- mono-H-terminated Si(100)-(2×1) (one H bonded to each dimer atom), etch step (*Si)2(*SiH)SiH + H2O(g) → (*Si)2SiH(OH) + *SiH2 (H2O breaking the Si-Si dimer bond), 1.18 nm² supercell: transition-state theory on HSE06-D3(BJ)//r2SCAN+rVV10 (remark: r2SCAN+rVV10 missed its lab check on barriers) common logarithm of the reaction frequency per free site in s⁻¹ at 25 °C, gas supplied at 1 Torr -16.7, common logarithm of the reaction frequency per free site in s⁻¹ at 250 °C, gas supplied at 1 Torr -8.3, common logarithm of the reaction frequency per free site in s⁻¹ at 600 °C, gas supplied at 1 Torr -3.8, log10(k/s⁻¹) from the adsorbed state at 25 °C -10.5, log10(k/s⁻¹) from the adsorbed state at 250 °C -1.1
- silanol-terminated SiO2(101) in the α-cristobalite structure, α_OH = 4.9 OH/nm² (single silanols only), reaction O-SiMe3* + NH2 → O-SiMe2(CH2)* + NH3 (hydrogen abstraction by a radical; following O-H* + SiMe3(NMe2) → O-SiMe3* + HNMe2; the grafted Si is bonded to one O of the surface), 1.63 nm² supercell: transition-state theory on HSE06-D3(BJ)//r2SCAN+rVV10 (remark: not checked against measurements; depends on whether the radical takes a hydrogen bond) log10 of the number of barrier crossings per second per free site from the gas at 1 Torr, 100 °C 0.4, log10 of the number of barrier crossings per second per free site from the gas at 1 Torr, 200 °C 1.0, log10 of the number of barrier crossings per second per free site from the gas at 1 Torr, 300 °C 1.4, log10 of the number of barrier crossings per second per free site from the gas at 1 Torr, 400 °C 1.7, log10(k/s⁻¹) from the adsorbed state at 100 °C 5.5, log10(k/s⁻¹) from the adsorbed state at 200 °C 7.1